{"compound": "oxygen vacancy with added NH near the interface of amorphous SiO2 on β-Ga2O3(-201)", "system": "site 1.0 Å deep in the β-Ga2O3 layer from interface 1", "method": "r2SCAN", "remark": "one site in one model; the passivant doesn't stay bonded at the defect; not checked against measurements", "dissociation energy into the defect plus a free NH radical (positive if bound), charge +1 conserved [eV]": 4.88, "binding energy (positive if bound) relative to a free NH radical (Fermi level at the VBM of β-Ga2O3) [eV]": 3.20}
{"compound": "O vacancy with added NH near the interface of amorphous Al2O3 on ZnO(11-20)", "system": "0.5 Å from interface 1 on the amorphous Al2O3 side", "method": "HSE06", "remark": "one site in one model; a lower structure may be missing; not checked against measurements", "binding energy of NH (positive for bound) referenced to the free NH radical, EF at the conduction-band minimum of ZnO [eV]": 4.06}
{"compound": "O vacancy plus added NH near the interface between amorphous Al2O3 and the amorphous InGaZnO4 beneath it", "system": "0.2 Å from interface 1 on the amorphous InGaZnO4 side", "method": "HISS", "remark": "one site in one model; a lower structure may be missing; the passivant doesn't stay bonded at the defect; includes a wider rearrangement of the stack; an unsure charge correction; not checked against measurements", "Eb vs. free NH radical (EF = E_VBM of a-InGaZnO4, positive if bound) [eV]": 10.81, "energy released on attaching a gas-phase NH radical with EF midway between the VBM and CBM of amorphous InGaZnO4 [eV]": 3.75}
{"compound": "an O vacancy with added NH near the interface of amorphous Al2O3 on β-Ga2O3(-201)", "system": "1.1 Å into the amorphous Al2O3 from interface 1", "method": "HSE06", "remark": "one site in one model; not checked against measurements", "dissociation energy into the defect plus a free NH radical (positive if bound), charge 0 conserved [eV]": 7.10, "binding energy (positive if bound) relative to a free NH radical (Fermi level at the CBM of β-Ga2O3) [eV]": 7.10}
{"compound": "an O vacancy with added NH near the interface of SiO2 on the polar faces of 4H-SiC (model 3)", "system": "0.8 Å into the amorphous SiO2 from interface 1, the Si face, (0001), of 4H-SiC against SiO2", "method": "HISS", "remark": "one site in one model; not checked against measurements", "dissociation energy into the defect plus a free NH radical (positive if bound), charge 0 conserved [eV]": 5.32, "binding energy (positive if bound) relative to a free NH radical (Fermi level at the VBM of 4H-SiC) [eV]": 5.25, "binding energy (positive if bound) relative to a free NH radical (Fermi level at mid-gap of 4H-SiC) [eV]": 5.32, "binding energy (positive if bound) relative to a free NH radical (Fermi level at the CBM of 4H-SiC) [eV]": 5.32}
{"compound": "an O vacancy with added NH near the interface of amorphous HfO2 on monolayer WS2", "system": "1.1 Å into the amorphous HfO2 from interface 1", "method": "HSE06+D3(BJ)", "remark": "one site in one model; not checked against measurements", "dissociation energy into the defect plus a free NH radical (positive if bound), charge +1 conserved [eV]": 4.56}